RPBE//rev-vdW-DF2 run on reaction H2* → 2 H* on Al-terminated Al3Ti(110) precovered with 21.4 H per nm², surface cell area 1.4 nm² (remark: the barrier may be too high, as the path starts above the reactants' lowest state; the layer rearranges into a higher form than its reference, and a lower one may exist; DFT didn't follow the whole path) finished: activation barrier relative to the adsorbed reactant = 1.71 eV, apparent activation barrier, referenced to the gas-phase reactant = 1.73 eV
PBEsol on HSE06 geometries run on monoclinic HfO2 (P21/c), Lu on Hf's site next to W on Hf's site, charge 0, spin 1/2, about C1 symmetry, nucleus: Lu with 7 O at 2.14 to 2.33 Å, part of the defect, 3.3 Å from the atom with the most spin (remark: the isotropic part lacks core polarization) finished: isotropic ¹⁷⁵Lu hyperfine coupling a = 36.2 MHz, anisotropic ¹⁷⁵Lu hyperfine constant b (A∥ = a + 2b) = 1.83 MHz